Computed values

bismuth ad-atom on a free-standing InSe sheet one layer thick
functional: r²SCAN+rVV10
remark: not checked against measurements
binding energy of the free neutral atom to the sheet (positive if bound): 0.28 eV